Computed values

Calculations on Au₅InPdSb [Amm2, No. 38] with DFT (LDA) yield an average DOS within approximately ±0.4 eV of the Fermi level of 0.328 states/eV per atom. With DFT-PBEsol, we obtain for Mn substituting for Sc in Sc3PtGa2Al3 [P-62m] (1 in 9) an average DOS within approximately ±0.4 eV of the Fermi level of 0.332 states/eV per atom, an electron spin polarization in an energy window around EF of 6.55 %, a total spin magnetic moment of the cell of 4.084 μ_B and a largest local magnetic moment (spin contribution) of 3.789 μ_B. With hybrid DFT (HSE06), we obtain for K replacing Ba (14-fold site) in Ba₅Bi₃ [P6₃/mcm, No. 193] (on 1 of 20 sublattice sites) an average DOS within approximately ±0.4 eV of the Fermi level of 0.303 states/eV per atom. Calculations on the neutral Cu vacancy (next to 2 Ag, 6 Co and 4 Cu) in Ag₂Co₃Cu₃ [Cm, No. 8] (24 atoms per supercell) with hybrid DFT (HSE06) yield an average DOS within approximately ±0.4 eV of the Fermi level of 0.271 states/eV per atom. With DFT-PBEsol, we obtain for the neutral Ni vacancy in Fe₃NiZr₂ [P6₃/mmc, No. 194] (36 atoms per supercell) (remark: doubtful) an average DOS within approximately ±0.4 eV of the Fermi level of 1.034 states/eV per atom, a total spin magnetic moment of the cell of 0.000 μ_B and a largest local magnetic moment (spin contribution) of 1.500 μ_B. With DFT-PBEsol, we obtain for the neutral C vacancy (site 4 of 4) in C₈Nb₃Ta₅ [P4/mmm, No. 123] (32 atoms per supercell) an average DOS within approximately ±0.4 eV of the Fermi level of 0.356 states/eV per atom. With r2SCAN+SOC, we obtain for Ga6Al2N5As3 [P1] an average DOS within approximately ±0.4 eV of the Fermi level of 0.041 states/eV per atom. With GFN1-xTB (tight binding), we obtain for a neutral Ge interstitial in Ge5Si2C [Cmm2] (32-atom cell) an average DOS within approximately ±0.4 eV of the Fermi level of 0.118 states/eV per atom. With DFT (LDA), we obtain for Al₂CuRh₃ [P4/mmm, No. 123] an average DOS within approximately ±0.4 eV of the Fermi level of 0.600 states/eV per atom. With DFT (LDA), we obtain for dicobalt carbide (Co₂C) [Pnnm, No. 58] an average DOS within approximately ±0.4 eV of the Fermi level of 1.056 states/eV per atom. With OFR2, we obtain for V10Mn [C2/m] an average DOS within approximately ±0.4 eV of the Fermi level of 1.423 states/eV per atom. Calculations on Zn replacing Pt in Hf₂MoPt [Fm3̄m, No. 225] (on 1 of 8 sublattice sites) with vdW-DF3-opt1 yield an average DOS within approximately ±0.4 eV of the Fermi level of 0.455 states/eV per atom. Calculations on the neutral C vacancy in AuC₂SiTa₄ [P6̄m2, No. 187] (32 atoms per supercell) with HSEsol yield an average DOS within approximately ±0.4 eV of the Fermi level of 0.365 states/eV per atom. With DFT (LDA), we obtain for Ga₂Ir₃Mg₃Zn [P6̄2m, No. 189] an average DOS within approximately ±0.4 eV of the Fermi level of 0.297 states/eV per atom. Calculations on S substituting for P in Cr4GeC2P [P-6m2] (1 in 4) with hybrid DFT (HSE06) yield an average DOS within approximately ±0.4 eV of the Fermi level of 0.224 states/eV per atom, an electron spin polarization in an energy window around EF of -2.51 %, a total spin magnetic moment of the cell of 41.5 μ_B and a largest local magnetic moment (spin contribution) of 2.652 μ_B. With r2SCAN-L, we obtain for the neutral N vacancy in NbO-type molybdenum mononitride (24 atoms per supercell) an average DOS within approximately ±0.4 eV of the Fermi level of 0.462 states/eV per atom. Calculations on Cd substituting for Ag (next to 6 Ag and 6 Pt) in Pt2Ag3 [R-3m] (1 in 21) with BEEF-vdW yield an average DOS within approximately ±0.4 eV of the Fermi level of 0.399 states/eV per atom. Calculations on Pd replacing Ni in Ga₇Ni₃ [Im3̄m, No. 229] (on 1 of 12 sublattice sites) with DFT-PBEsol yield an average DOS within approximately ±0.4 eV of the Fermi level of 0.258 states/eV per atom. Calculations on TiAgAl2 [I-4m2] with DFT-PBEsol yield an average DOS within approximately ±0.4 eV of the Fermi level of 0.792 states/eV per atom. Calculations on the neutral Sn vacancy in Ni₈SbSn₂ [Immm, No. 71] (33 atoms per supercell) with r2SCAN+rVV10 yield an average DOS within approximately ±0.4 eV of the Fermi level of 0.899 states/eV per atom. With DFT-PBEsol, we obtain for a neutral Sb vacancy (5-fold site) in La2Pd4AgSb3 [P-4m2] (30-atom cell) an average DOS within approximately ±0.4 eV of the Fermi level of 0.482 states/eV per atom. Calculations on Cu₅Rh₄ [I4/mmm, No. 139] with DFT-PBEsol yield an average DOS within approximately ±0.4 eV of the Fermi level of 1.100 states/eV per atom. Calculations on Co replacing Pt in AlCu₃Pt₄ [C2/m, No. 12] (on 1 of 16 sublattice sites) with hybrid DFT (HSE06) (remark: doubtful: the cell isn't fully relaxed) yield an average DOS within approximately ±0.4 eV of the Fermi level of 0.264 states/eV per atom, an electron spin polarization in an energy window around EF of -5.08 %, a total spin magnetic moment of the cell of 2.837 μ_B and a largest local magnetic moment (spin contribution) of 2.522 μ_B. With r2SCAN+SOC, we obtain for a neutral Ag-on-Sn antisite defect (site 1 of 3) in AgIr₃Sn₄Sr₂ [P4̄m2, No. 115] (30 atoms per supercell) an average DOS within approximately ±0.4 eV of the Fermi level of 0.576 states/eV per atom.